Simulation summary

| crystal | space group | functional | remark | result |
|---|---|---|---|---|
| V2Ru | I4/mmm | PET-OMAD-S (machine-learned potential) | - | shear modulus (Hill average) 100.3 GPa; Young's modulus (Hill average) 263.0 GPa; elastic constant C11 374.4 GPa; elastic constant C12 163.9 GPa; elastic constant C13 160.1 GPa; elastic constant C33 363.9 GPa |
| tetragonal V3Pd2 | I4/mmm | PET-MAD-S 1.6 (machine-learned potential) | - | shear modulus (Hill average) 54.10 GPa; Young's modulus (Hill average) 146.5 GPa; elastic constant C11 228.5 GPa; elastic constant C12 138.5 GPa; elastic constant C13 140.3 GPa; elastic constant C33 208.4 GPa |
| tetragonal Ir5Pt3 | P4/mmm | SevenNet-l3i5 (machine-learned potential) | - | shear modulus (Hill average) 83.45 GPa; Young's modulus (Hill average) 229.2 GPa; elastic constant C11 425.5 GPa; elastic constant C12 209.3 GPa; elastic constant C13 262.0 GPa; elastic constant C33 391.1 GPa |
| hexagonal Sr2AgGa3 | P-6m2 | SevenNet-0 (machine-learned potential) | - | shear modulus (Hill average) 8.90 GPa; Young's modulus (Hill average) 24.45 GPa; elastic constant C11 50.36 GPa; elastic constant C12 35.86 GPa; elastic constant C13 24.34 GPa; elastic constant C33 33.99 GPa |
| SbTeS | C2/m | PET-OMAD-S (machine-learned potential) | doubtful: it relaxed to a cell whose proportions differ from the given one's by over 8% | shear modulus (Hill average) 13.62 GPa; Young's modulus (Hill average) 34.91 GPa; Poisson's ratio (Hill average) 0.281; longitudinal speed of sound in a polycrystal 2.799 km/s; transverse speed of sound in a polycrystal 1.544 km/s; elastic Debye temperature 170.2 K |
| vacancy-ordered double perovskite Cs2TeBr6 | - | PBEsol | - | shear modulus (Hill average) 6.45 GPa; Young's modulus (Hill average) 16.31 GPa; elastic constant C11 18.05 GPa; elastic constant C12 8.31 GPa; elastic constant C44 7.78 GPa |
| Cd2Si2P3Sb | C2 | MACE-MPA-0 (machine-learned potential) | - | shear modulus (Hill average) 23.80 GPa; Young's modulus (Hill average) 63.80 GPa; Poisson's ratio (Hill average) 0.340; longitudinal speed of sound in a polycrystal 4.770 km/s; transverse speed of sound in a polycrystal 2.347 km/s; elastic Debye temperature 272.7 K |
| BeZnB | F-43m | SevenNet-l3i5 (machine-learned potential) | - | shear modulus (Hill average) 51.80 GPa; Young's modulus (Hill average) 137.9 GPa; elastic constant C11 208.8 GPa; elastic constant C12 99.36 GPa; elastic constant C44 49.93 GPa; Poisson's ratio (Hill average) 0.331 |
| monoclinic Li3H3ICl2Br3 | Cm | PBEsol | - | shear modulus (Hill average) 4.66 GPa; Young's modulus (Hill average) 12.30 GPa; highest zone-centre vibration of the computed cell 2257 cm⁻¹; energy of mixing from LiHClBr and LiHIBr in the Cm structure 4.672 meV/atom; Poisson's ratio (Hill average) 0.319; longitudinal speed of sound in a polycrystal 2.528 km/s |
| triclinic Na2LiInBr4Cl2 | P1 | PET-MAD-S 1.6 (machine-learned potential) | - | shear modulus (Hill average) 7.96 GPa; Young's modulus (Hill average) 20.20 GPa; highest zone-centre vibration of the computed cell 257.6 cm⁻¹; energy of mixing from Na2LiInBr6 and Na2LiInCl6 in the R3 structure -0.559 meV/atom; Poisson's ratio (Hill average) 0.269; longitudinal speed of sound in a polycrystal 2.754 km/s |
| SrNbNiAs2 | I-4m2 | PET-OMat-S (machine-learned potential) | - | shear modulus (Hill average) 23.34 GPa; Young's modulus (Hill average) 62.75 GPa; elastic constant C11 93.86 GPa; elastic constant C12 68.76 GPa; elastic constant C13 49.36 GPa; elastic constant C33 87.00 GPa |
| orthorhombic Ir5Pt | Cmmm | PET-MAD-S 1.6 (machine-learned potential) | - | shear modulus (Hill average) 169.9 GPa; Young's modulus (Hill average) 423.1 GPa; Poisson's ratio (Hill average) 0.245; longitudinal speed of sound in a polycrystal 4.760 km/s; transverse speed of sound in a polycrystal 2.765 km/s; elastic Debye temperature 375.5 K |
| tetragonal Hf4CN3 | I4/mmm | PET-OMat-S (machine-learned potential) | - | shear modulus (Hill average) 156.7 GPa; Young's modulus (Hill average) 389.0 GPa; elastic constant C11 530.0 GPa; elastic constant C12 115.2 GPa; elastic constant C13 115.1 GPa; elastic constant C33 502.1 GPa |
| monoclinic Li3BiSe3S | Cm | PET-MAD-S 1.6 (machine-learned potential) | - | shear modulus (Hill average) 10.94 GPa; Young's modulus (Hill average) 28.95 GPa; Poisson's ratio (Hill average) 0.323; longitudinal speed of sound in a polycrystal 3.181 km/s; transverse speed of sound in a polycrystal 1.626 km/s; elastic Debye temperature 185.4 K |
| InGaAlAs3 | Cm | GFN1-xTB (tight binding) | - | shear modulus (Hill average) 19.58 GPa; Young's modulus (Hill average) 53.01 GPa; Poisson's ratio (Hill average) 0.354; Vickers hardness (empirical estimate) 2.956 GPa; longitudinal speed of sound in a polycrystal 4.108 km/s; transverse speed of sound in a polycrystal 1.954 km/s |
| Ca3SeO6 | R-3 | MACE-MPA-0+D3(BJ) (machine-learned potential) | - | shear modulus (Hill average) 54.10 GPa; Young's modulus (Hill average) 141.7 GPa; elastic constant C11 214.6 GPa; elastic constant C12 86.48 GPa; elastic constant C13 72.05 GPa; elastic constant C33 226.2 GPa |